Formula; Symmetry; System; Functional; Remark; Result
H-covered Si0.5Ge0.5(100) surface (2×1, 1 H on each dimer atom); -; "etch step (*Ge)(*Si)Si(OH)2 + H2O(g) → (*Ge)Si(OH)3 + *SiH (H2O breaking the Si-Si back bond; once the site has reacted with 1 H2O), at the Si that starts bonded to O at 1.64, O at 1.65, Si at 2.36 and Ge at 2.41 Å, whose 2.36 Å bond breaks, 1.22 nm² cell"; HSE06-D3(BJ)//r²SCAN+rVV10; "r2SCAN+rVV10 missed its lab check on barriers; one random arrangement of the alloy"; "activation energy Ea with respect to the adsorbed reactant state 1.30 eV; TS energy relative to isolated reactants 0.84 eV; backward activation energy Ea,b 1.63 eV"
α-cristobalite SiO2(101) with 4.9 single silanols per nm²; -; "etch step H(g) → H (on its neighbour O), with none of the surface's bonds parted (the first reaction of H• near the Si-O back bond of (*O)2(*S)SiF; S in place of one of the site's O neighbours), 1.63 nm² cell"; ωB97M-V//r²SCAN+rVV10; "r2SCAN+rVV10 missed its lab check on barriers; another bond may react more easily; semilocal DFT tends to lower or remove radicals' barriers"; "energy barrier from the adsorbed state 1.73 eV; transition state energy with respect to the separated reactants 1.77 eV; activation barrier in the reverse direction 0.89 eV; max_(i<j) (Ej − Ei) along the reaction path 1.77 eV"
diamond cubic Si; Fd-3m; Pt on Si's site next to interstitial H, charge 0, Cs symmetry; DFT (r2SCAN); -; "defect bond length d_H-Pt from a single-k-point calculation in the 64-site supercell 1.615 Å; net integrated spin magnetization 1 μ_B"
Si2H6(ad) + Cl(ad) → SiH3SiH2(ad) + HCl(ad) on TiSi2(021) (C49 phase, Si termination, a < c < b); -; -; optB88-vdW//rev-vdW-DF2; not checked against measurements; reaction energy for separately adsorbed reactants and products 0.60 eV
gaseous CrO2F2 in the saturated vapor over solid CrO2F2; -; layered structure, space group P21/c, 4 formula units per primitive cell; r²SCAN-D4//rev-vdW-DF2; "the same calculation in rev-vdW-DF2 missed its lab check on differences between like compounds; melting and decomposition are ignored; the volume may be wrong, to judge by measurements; the crystal's bond lengths may be wrong, to judge by measurements"; mole fraction in the saturated vapor at a total pressure of 1 Torr 1
zinc-blende GaAs; F-43m; Er on Ga's site, in the growth that favours it most, with chemical potentials relative to the elements of -3.52 eV for Er and -0.9 eV for Ga; r²SCAN with HSE06 band edges; "the defect may not keep this charge in a larger cell; the guest's 4f shell is frozen; not checked against measurements"; ΔEf(q = +1) with the Fermi energy at the VBM 2.38 eV
amorphous 3:1:2 indium-gallium-zinc oxide; -; "In atom (neighbours O at 2.09, 2.10, 2.13, 2.14 and 2.15 Å; nearest metal Ga at 3.30 Å; 5.22 Å from the defect) at an O vacancy (charge +1; the missing O was bonded to 1 In, 1 Ga and 2 Zn; nearest metals Zn at 2.1 Å, Zn at 2.1 Å, In at 2.5 Å, Ga at 2.9 Å and Ga at 3.2 Å)"; LAK on r²SCAN geometries; "not checked against measurements; a learned potential made the glass; it may ionize in a larger cell; the isotropic part lacks core polarization; this form is never the stable one in HSE06"; "isotropic hyperfine parameter a for In-115 164 MHz; ¹¹⁵In HFCC (smallest-magnitude principal component) 162 MHz; intermediate-magnitude principal value of the ¹¹⁵In hyperfine tensor 163 MHz; largest-magnitude principal value of the ¹¹⁵In hyperfine tensor 168 MHz"
the reaction Ru(dmbd)(CO)3* → Ru(dmbd)(CO)2* + CO* on Ru(10-11); -; dmbd: 2,3-dimethylbutadiene; rev-vdW-DF2; "this method missed its lab check; it probably has a faster way to split"; "Ea from the adsorbed reactant 0.03 eV; Ea,app (from the gas-phase reactant) -4.41 eV"
unsupported (001) slab of rutile TiO2 (space group P42/mnm) containing 10 cation layers; -; 2×2 cell, with 4 NH3 taken up on each face per 84 Å² cell; r²SCAN+rVV10; not checked against measurements; "layer-averaged cation Bader charge (cation layer 1 from the surface, mean of top and bottom) 2.25 e; layer-averaged cation Bader charge (cation layer 2 from the surface, mean of top and bottom) 2.33 e; layer-averaged cation Bader charge (cation layer 3 from the surface, mean of top and bottom) 2.34 e; layer-averaged cation Bader charge (cation layer 4 from the surface, mean of top and bottom) 2.35 e; layer-averaged cation Bader charge (cation layer 5 from the surface, mean of top and bottom) 2.35 e"
bimolecular gas-phase exchange TaBr5 + SiCl4 → TaBr4Cl + SiBrCl3; -; -; ωB97X-D3(BJ); -; "bond length r(Ta–Br) (reactant 1, reacting bond) 2.46 Å; BO_Mayer(Ta–Br) of the reacting bond in reactant 1 1.15; Hirshfeld partial charge on the Ta atom of the first reactant 0.48 e; second reactant's reacting Si–Cl bond length 2.02 Å; MBO(Si–Cl) for the reacting bond in the second reactant 1.25; Hirshfeld (stockholder) charge of silicon in the second reactant 0.34 e"
bare Mo(110); -; "reaction Hf(NMe2)4 → C8H23HfN4* + H* (by C-H scission; Hf(NMe2)4 = tetrakis(dimethylamido)hafnium), 1.12 nm² cell, gas at 10 Pa"; transition-state theory on r²SCAN+rVV10; this method missed its lab check on sticking probabilities; "Arrhenius parameter Ea for the rate constant from the adsorbed state at 250 °C 0.35 eV; base-10 logarithm of the Arrhenius A factor for reaction from the adsorbed precursor state in s⁻¹ at 250 °C 13.2; log10(k/s⁻¹) from the adsorbed state at 250 °C 9.8; log10(k_rev/s⁻¹) at 250 °C 1.1; log10 of the reactive sticking probability at 250 °C 0.0"
gaseous CrO2; -; -; ωB97M(2)//PBE0-D3(BJ); -; broken-symmetry (BS) singlet energy referenced to the triplet 33.1 kJ mol⁻¹
two-atom system of uncharged Cd and Hg in free space; -; lowest electronic state found, relative to the separate atoms; scalar-relativistic CCSD(T); not checked against measurements; "E_int at R = 0.9 Å 507.3 eV; E_int at R = 1 Å 326.0 eV; E_int at R = 1.1 Å 212.6 eV; E_int at R = 1.2 Å 140.9 eV; E_int at R = 1.3 Å 94.25 eV; E_int at R = 1.4 Å 62.63 eV"
diamond-cubic Ge; Fd-3m; interstitial Ga, in the lowest form on its migration path; DFT (r2SCAN); this method missed its lab check; "relaxation volume at charge +1, Fermi level at the top of the valence band 22.5 Å³; relaxation volume for q = +1, EF at the CBM 29.9 Å³"
ligand exchange [Ni(H2O)6]²⁺ + CO3²⁻ ⇄ [Ni(CO3)(H2O)4]⁰ + 2 H2O in aqueous medium; -; ligand, in any protonation state: carbonate; LC-ωPBE-D3(BJ)/SMD//B3LYP-D4 with no outer waters; "the same calculation in ωB97M-V/SMD missed its lab check; the method's mean absolute error on like measurements is 8.8 log units"; log10 of the complex formation constant at 25 °C 17.8
cleavage of the Ge–Si bond by HCl in water for the Ge(SiH3)(OH)2-SiH3 cluster model of SiGe; -; 3 further explicit waters, etchant at 1 mol/L, its parts already together, direct path with no adduct; LC-ωPBE-D3(BJ)/SMD//B3LYP-D4; "this method missed its lab check; ωB97M-V's barriers for Ge and SiGe are far above those from measured etch rates"; "effective activation Gibbs energy at 25 °C (maximum rise above the lowest preceding minimum, reactants and off-path minima included) 157.9 kJ mol⁻¹; log10 of the pseudo-first-order Eyring rate constant per bond in s⁻¹ at 25 °C and 1 mol/L preassociated etchant -14.9"